Mn3Co2Ni (P-3m1, #164), (10-13) slab | DFT (r2SCAN) | surface energy γ 2.50 J/m^2